| Formula | Symmetry | Case | Functional | Remark | Result |
|---|---|---|---|---|---|
| gas-phase proton-transfer reaction Hf(NH2)3F + NH3 → Hf(NH2)4 + HF | - | - | PBE0-D3(BJ)//ωB97X-D3(BJ) | the same calculation in ωB97M-V missed its lab check on transition metals' reaction enthalpies | heat of reaction ΔH at 298 K 120.9 kJ mol⁻¹ |
| reconstructed amorphous Al2O3 with F | - | one impact of a neutral 50 eV Ar atom, incident along the normal, aimed at a point 0.1 Å from the middle of the widest gap between the top atoms, on a line that passes 0.39 Å from Al 1.4 Å below the top and 1.55 Å from O 0.9 Å below the top, slab at 0 K, depths below the host's highest atom, negative above it | r²SCAN molecular dynamics | one trajectory, not a mean; a learned potential made the glass | E_kin of the slab at 228 fs 10.64 eV |
| ordered Mg0.75Cd0.25Te | No. 215 | arsenic interstitial defect (As_i), an ordered alloy | r²SCAN+rVV10 | - | shortest As–Cd bond length, q = +1 2.56 Å; shortest As–Te bond length, q = 0 2.54 Å; shortest As–Cd bond length, q = -1 2.55 Å |
| Ru2Al3 | No. 139 | vacancy-mediated lanthanum diffusion, on Al's site, paired with a vacancy of Al | r²SCAN | - | QTAIM (Bader) net atomic charge of La at the saddle point 0.59 e; m_La at the TS 0 μB; relaxation volume ΔV_rel at the transition state 10.7 Å³; d_min(La-Ru) at the TS 2.63 Å; d_min(La-Al) at the TS 2.78 Å |
| Al (aluminum) | No. 225 | S trapped at a vacancy, vacancies in equilibrium, under 1 bar of S2, if no compound forms | RPBE on rescaled r²SCAN geometries | not checked against measurements | log10 of the equilibrium concentration of dissolved S in atoms per host atom at 100 °C -6.9; log10 of the equilibrium concentration of dissolved S in atoms per host atom at 400 °C -5.2; log10 of the equilibrium concentration of dissolved S in atoms per host atom at 800 °C -4.4 |
| the transition state of the gas-phase oxidative addition Rh(CH2CHCH2)(CO)2 + HBr → RhH(CH2CHCH2)Br(CO)2 | - | singlet path | ωB97X-D3(BJ) | - | interatomic distance R(Br-H) of the cleaving bond 1.57 Å; Br–H Mayer BO (bond being broken) 0.64; length of the forming Rh–Br bond 2.72 Å; Mayer bond order of the forming Rh-Br bond 0.41; length of the forming Rh–H bond 1.78 Å; Mayer bond order of the forming Rh-H bond 0.30 |
| α-cristobalite SiO2(101) with 4.9 single silanols per nm² | - | reaction O-H* + AlBr3 → O-AlBr2* + HBr (first ligand exchange), 1.63 nm² cell | transition-state theory on r²SCAN+rVV10 | this method missed its lab check on barriers; a lower path may exist | log10 of the rate constant (s⁻¹) for reaction from the adsorbed state at 100 °C 3.6; log10 of the rate constant (s⁻¹) for reaction from the adsorbed state at 200 °C 5.4; log10 of the rate constant (s⁻¹) for reaction from the adsorbed state at 300 °C 6.5; log10 of the rate constant (s⁻¹) for reaction from the adsorbed state at 400 °C 7.3 |
| reaction Ni(dmap)2* → Ni(CH3N(CH3)CH2C(CH3)O)(dmap)* + H* on Ni/Si-terminated NiSi(111) precovered with 3.9 CH3 per nm² | - | 1.54 nm² cell, dmap: 1-dimethylamino-2-propoxide | harmonic transition-state theory on rev-vdW-DF2 | this method missed its lab check on clean surfaces' barriers; a bond is so stretched that an adsorbate may be little more than its pieces; the barrier may be far too high, as the path may not begin at the reactant's lowest pose; the layer rearranges into a higher form than its reference, and a lower one may exist; may be too fast, as any rise to the separated fragments isn't counted | lg(k_fwd/s⁻¹) at 200 °C -18.6; lg(k_fwd/s⁻¹) at 300 °C -12.7; lg(k_fwd/s⁻¹) at 400 °C -8.6 |
| short-circuited Ru(0001)/Pca2_1-HfO2(111)/Ru(0001) heterostructure | - | 6 cation planes thick, hcp Ru strained to fit the film, abrupt single-domain model, polarization counted from cubic fluorite, with 1/2 O removed and 1/2 F added for each outermost cation at its top interface, polarized toward the top interface | r²SCAN+rVV10 | not checked against measurements | top-interface CBO shift from the stoichiometric-interface value -0.11 eV |
| amorphous Si2N2O with 1.7 NH2, 3.4 OH and 3.4 NH per nm² | - | etch step (*N)(*O)2Si(NH2) + HF(g) + NH3(g) → (*N)(*O)SiF(NH2) + *OH + NH3(g) (HF breaking the Si-O back bond, with NH3 as the proton's relay), at the Si that starts bonded to O at 1.63, O at 1.64, N at 1.71 and N at 1.72 Å, whose 1.63 Å bond breaks, 1.18 nm² cell | HSE06-D3(BJ)//r²SCAN+rVV10 | its edge-sharing tetrahedra may be unusually reactive; one patch of a glass that a learned potential made; one site of one small amorphous model; the surface is metastable, as it has a lower form | calculated HOMO–LUMO gap of the thin slab after the step (including surface states, any gaseous product removed) 5.30 eV; vacuum-aligned highest occupied level of the product slab, free of gaseous products -6.47 eV; slab LUMO energy vs. vacuum after reaction, with any gas-phase product removed -1.17 eV |
| Co substituting for Si at the coincidence interface of C54 TiSi2(001) with Si-terminated 3C-SiC(111) | - | one solute atom per 0.59 nm², matched at 3:7 surface cells, rotated by 10.7°, SiC strained by 1.6% and 1%, with a the shortest axis and c the longest | r²SCAN | not checked against measurements; an idealized interface, with no sites tried inside the SiC | ΔE_FS of a substitutional solute, bulk TiSi2 site to TiSi2 fracture surface (negative if bound) -2.43 eV |
| thermal ALD of Ir on Ir(211) using sequential pulses of (MeCp)Ir(CHD), O3 and H2 | - | doses: 10 Pa for 2 s then 100 Pa for 10 s then 100 Pa for 10 s, with 5 s purges, chd: 1,3-cyclohexadiene | a mean-field microkinetic model on rev-vdW-DF2 (worse than guessing on published processes) | this model missed its lab check; every site acts as a step edge in the model; the precursor already loosens a ligand as it lands; the model has no sink for the precursor's carbon, so any that stays limits growth; by-products leave only because the model's crowding weakens their binding; self-limited growth; the outcome rests on a by-product's vapour pressure, which is very unsure; growth that counts as self-limited may still rise with the dose | net growth per cycle (GPC) of Ir at 400 °C 3.6 atoms/nm² |
| B1 magnesium oxide | - | lithium atom occupying a magnesium lattice site (Li_Mg), net spin 1 μB at charge 0 and 0 μB at charge -1 | DD-r²SCAN | from an extrapolated curve; such values missed their lab check | Franck–Condon energy E_FC in final charge state 0, from the ground-state geometry of initial charge state -1 1.34 eV; Huang-Rhys parameter for charge state 0, from the relaxed geometry of charge state -1 20 |
| zircon-type hafnium silicate | - | fluorine-boron pair (F_O–B_Si), in its lowest form at each charge | r²SCAN | not checked against measurements | Ω_rel at q = 0 -4.0 Å³; dE_f/dε for biaxial strain in the (001) plane, tension positive, q = 0 46 meV/%; lowest slope of formation energy vs. tensile strain among defect orientations, uniaxial stress along [100], charge 0 -11 meV/%; dE_f/dε for uniaxial stress ∥ [100] (ε > 0 in tension, q = 0, max. over orientations) 54 meV/% |
| amorphous SiO2 with an orthorhombic Hf0.5Zr0.5O2(100) overlayer | - | O atom (bonded to 2 Si at 1.65 to 1.68 Å and 1 La at 2.48 Å; bonded to the added La; 0.6 Å into the amorphous SiO2 from the interface) at an O vacancy with 2 La in place of Hf and Zr beside it (charge 0; 0.8 Å into the orthorhombic Hf0.5Zr0.5O2 from the interface) in a stack | PBEsol ΔSCF on HSE06 geometries | atoms' shifts narrowly missed their lab check; one small model of the interface; the alloy is an ordered stand-in; includes a wider rearrangement of the stack; atoms move off their sites; includes this model's interface dipole | O 1s core-level binding-energy shift relative to the mean line inside the defect-free orthorhombic Hf0.5Zr0.5O2 2.36 eV; initial-state part of the O 1s shift relative to the mean line inside the orthorhombic Hf0.5Zr0.5O2 without the defect 1.16 eV; final-state relaxation contribution to the O 1s binding energy shift relative to the average for atoms inside pristine orthorhombic Hf0.5Zr0.5O2 1.20 eV |
| zinc-blende gallium phosphide | No. 216 | silicon atom occupying a phosphorus lattice site (Si_P), net spin 1 μB at charge 0 and 0 μB at charge -1 | DD-r²SCAN | from an extrapolated curve; such values missed their lab check | Franck–Condon energy E_FC in final charge state 0, from the ground-state geometry of initial charge state -1 0.07 eV; Huang-Rhys parameter for charge state 0, from the relaxed geometry of charge state -1 3.0 |
| monoclinic ZrO2 | P21/c | Sc on Zr's site next to Ta on Zr's site, in its lowest form at each charge | DD-r²SCAN | not checked against measurements | relaxation volume (charge state +1, electron reservoir at the VBM) -6.0 Å³; trace of the relaxation volume tensor for q = +1, E_F at the CBM -5.7 Å³ |
| zinc-blende ZnTe | - | tin atom occupying a tellurium lattice site (Sn_Te), charge -2, no free-carrier scattering, 1e20 defects/cm³ | r²SCAN + T-matrix and Boltzmann transport | this method missed its lab check on dopants that give free carriers; the change in the bonds probably reaches beyond the atoms calculated | lattice thermal conductivity at 300 K with defect scattering from the mass difference only 18.1 W m-1 K-1 |
| one Na atom adsorbed on 2% biaxially tensile-strained free-standing pristine monolayer 1H-WSe2 | - | - | HSE06+rVV10 on r²SCAN+rVV10 geometries | not checked against measurements | trans-sheet penetration energy barrier measured from the as-landed position 4.92 eV |
| a-In–Ga–Zn–O with cation ratio In:Ga:Zn = 1:4:1 | - | O atom (bonded to 1 In and 2 Ga; 3.18 Å from the defect) at an O vacancy (charge 0; the missing O was bonded to 2 Ga and 1 Zn; nearest metals Zn at 1.3 Å, Ga at 1.5 Å, Ga at 2.9 Å, Ga at 3.2 Å and Ga at 3.3 Å) | r²SCAN | not checked against measurements; a learned potential made the glass; with the core hole its sign may differ | initial-state O 1s core-level binding energy shift relative to the O average in the defect-free film 0.14 eV; change in the atom's initial-state O 1s binding energy on introducing the defect -0.46 eV |
| amorphous Ga-Zn oxide (Ga:Zn = 2:1) | - | Zn atom (bonded to 4 O at 1.92 to 2.07 Å), defect-free, quenched sample 4 | HSE06 on r²SCAN geometries | such values missed their lab check; a learned potential made the glass | ⁶⁷Zn NMR quadrupolar coupling parameter C_Q 23.7 MHz |
| Mo (molybdenum) | No. 229 | cleavage through a sheet of Sc on Mo sites in the (100) plane, 2.52 Sc per nm² or 1 per 4 primitive cells of the plane, neutral cell, cut between atomic planes 1.58 Å apart | RPBE on rescaled r²SCAN geometries | the same calculation in r2SCAN missed its lab check; may be of another magnetic state | change in relaxed cleavage energy per scandium atom (energy of segregation from the crystal to the cleaved surface, negative means embrittlement) -1.50 eV; relative change in relaxed work of separation with respect to the pure crystal -10.0 % |
| monoclinic hafnium oxide | - | nitrogen-silicon pair (N_i–Si_Hf), charge +2, spin 1/2, about C1 symmetry, nucleus: Si with 4 O at 1.64 to 1.85 Å and 1 N at 1.78 Å, part of the defect, 1.78 Å from the atom with the most spin | r²SCAN on HSE06 geometries | the isotropic part lacks core polarization | ²⁹Si Fermi contact term 27.9 MHz; ²⁹Si anisotropic hyperfine parameter b (with A∥ = a + 2b) -0.86 MHz |
| the transition state of the gas-phase protolysis VCl4 + CH3CH(CH3)OH → V(CH3CH(CH3)O)Cl3 + HCl | - | doublet path | ωB97X-D3(BJ) | - | imaginary-mode wavenumber (magnitude) 928 1/cm; net charge of the first reactant fragment from Hirshfeld population analysis -0.16 e; net spin population on the first reactant fragment 0.99 |
| interstitial H in amorphous In-Mg oxide (In:Mg = 5:1) | - | - | HSE06 (relaxed in HSE06) | a learned potential made the glass; not checked against measurements | standard deviation over sites of the lowest single-hop barrier for proton transfer to another O, charge +1 0.17 eV |
| gaseous SiH2FBr | - | name: bromofluorosilane | G0W0@ωB97X-D3(BJ)//ωB97X-D3(BJ) | - | ionisation energy of occupied level 7, counted from the highest, degenerate levels grouped 19.4 eV |
| the reactant complex of the gas-phase abstraction Ru(CH2CHCHCH2)(PhEt) + O → Ru(cyclo[C(CHCH3)CHCHCHCHCH])(CH2CHCHCH2) + OH | - | triplet; PhEt: ethylbenzene | r²SCAN-D4//ωB97X-D3(BJ) | not checked against measurements | enthalpy relative to the separated reactants at 298 K -252.4 kJ mol⁻¹ |
| polar Pca2₁ HfO2 with cation-site fractions of 3.12% Ba and 6.25% Ta | - | stress-free, one quasi-random Hf29Ta2BaO64 cell, uniform polarization reversal with the polar and spacer layers swapping roles | r²SCAN+rVV10 | not checked against measurements | ΔE_sw (switching barrier) 71.7 meV per formula unit; reaction energy of polarization switching, E_final − E_initial, without dopant rearrangement -0.2 meV per formula unit; spontaneous polarization P_s (half the switched charge along c) 53.8 μC/cm² |
| Zn on Hf's site near the interface of amorphous HfO2 on amorphous InGaZn4O7 | - | 1.1 Å into the amorphous HfO2 from interface 2, at a site bonded to 6 O | HSE | one site in one model; a metastable level; involves a charge at which the stack's own anions bond to each other; this method missed its lab check; includes rebonding | 1D configuration coordinate offset ΔQ, charge states 0/-1 18.6 amu^½ Å |
| a-Al2O3 on a-InGaZn4O7 | - | O atom (bonded to 1 H at 0.97 Å, 2 Al at 1.90 to 1.92 Å and 1 Zn at 2.22 Å; bonded to the added H; 0.4 Å into the amorphous Al2O3 from the interface) at N on O's site with added H (charge +5; spin moment 1 μB; 1.1 Å into the amorphous InGaZn4O7 from the interface) in a stack | HSE | one small model of the interface; includes a wider rearrangement of the stack; atoms move off their sites | ground-state intrinsic atomic orbital charge q_IAO of O -0.84 e |
| amorphous In-Ga-Zn oxide (In:Ga:Zn = 1:1:4) | - | O atom (bonded to 1 In, 2 Ga and 1 Zn; 2.53 Å from the defect) at interstitial H (charge -1; as H on metal; nearest metals Zn at 1.8 Å, Ga at 1.8 Å, Zn at 2.2 Å, Zn at 2.5 Å and Zn at 2.7 Å) | HSE06 on r²SCAN geometries | such values missed their lab check; a learned potential made the glass; usually not the lowest form at this charge | ¹⁷O QCC (C_Q) -3.11 MHz |
| GaAs(100)-(2×2), ending in As-S pairs | - | recoil ejection of S from the surface, kick along the outward normal to the S atom, which has 2 S-Ga and 1 S-As bonds to the surface and lies 0.35 Å below the highest atom, 1.28 nm² cell at 0 K, one trajectory after a recoil of 7.263 eV | r²SCAN molecular dynamics | - | rise in potential energy 8.2 fs into the simulation 0.59 eV; rise in potential energy 17.11 fs into the simulation 1.99 eV; rise in potential energy 25.59 fs into the simulation 3.34 eV; rise in potential energy 37.97 fs into the simulation 4.70 eV; rise in potential energy 53.56 fs into the simulation 5.32 eV; rise in potential energy 71.24 fs into the simulation 5.53 eV |